Simulation summary

Cleavage along a (111) plane doped with Ru at Rh sites in Rh [Fm-3m] (4.0 Ru per nm² or 1 per 4 primitive cells of the plane, neutral cell, cut between atomic planes 2.19 Å apart, with Ru in the crystal before cleaving) was studied in r²SCAN (remark: may be of another magnetic state; r2SCAN probably overstates the clean faces' magnetism), where its q_Bader(Ru) equals 0.22 e, its closest Ru-Rh contact equals 2.674 Å and its length increase ΔL perpendicular to the sheet equals 0.03 Å.
An O atom (bonded to 2 In, 1 Ga and 1 Zn; 3.44 Å from the defect) at an O vacancy with one H 3.2 Å away (charge -1; as H on metal; the missing O was bonded to 2 In, 1 Ga and 1 Zn; the metals nearest to the vacant site are Ga at 1.5 Å, In at 1.9 Å, In at 2.1 Å, Ga at 3.7 Å and In at 3.8 Å) in amorphous In-Ga-Zn oxide (In:Ga:Zn = 4:1:1) was studied in LAK on r2SCAN geometries (remark: such values missed their lab check; a learned potential made the glass; it may ionize in a larger cell; metals trap two of the electrons, and in HSE06 such forms are almost never as stable as charge +1; includes a lasting rearrangement of the glass), where its C_Q(¹⁷O) equals -1.82 MHz.